First-principles data

With HSE06, we obtain for Mg3 Te4 Zn1 (space group No. 8) a hole mass (harmonic mean over directions) of 0.401 m_e.